DFT results

1. bare cubic TaN(100), distorted, reaction HfCpCl3 → Hf(C5H5)Cl2* + Cl* (HfCpCl3 = trichloro(cyclopentadienyl)hafnium), 1.54 nm² cell: r2SCAN+rVV10 (remark: this method missed its lab check on barriers; a structure isn't fully relaxed; the ideal slab's distortion is peculiar to this cell) transition-state energy referenced to the reactants at infinite separation -2.59 eV